DFT results

r2SCAN meta-GGA predicts that KNaSmNbO5 in #129 has an average self-force constant of K of 32 N/m, an average self-force constant of Na of 82 N/m, an average self-force constant of Sm of 188 N/m, an average self-force constant of Nb of 643 N/m and an average self-force constant of O of 196 N/m. r2SCAN+U+rVV10 predicts that tungsten(III) chloride in #1 has a first moment of the normalized tungsten partial phonon density of states of 134 1/cm and a first moment of the normalized chlorine partial phonon density of states of 218 1/cm. HSE06+SOC predicts that free carriers (electrons) in Bi3ScO6 in #14 has a (S²σ/τ)_max at room temperature of 7.7 ×10¹⁰ W/(m K² s), a (S²σ/τ)_max at T = 600 K of 18 ×10¹⁰ W/(m K² s) and a (S²σ/τ)_max at T = 900 K of 28 ×10¹⁰ W/(m K² s). r2SCAN meta-GGA gives Ca4TaN4 in #2 an arithmetic mean of the phonon frequencies of 308 1/cm, a θ_D (from mean phonon frequency) of 591 K, a widest gap in the phonon density of states of 106 1/cm, a ZPE of 57.3 meV/atom and an isochoric specific heat capacity (298 K) of 0.460 J/g·K.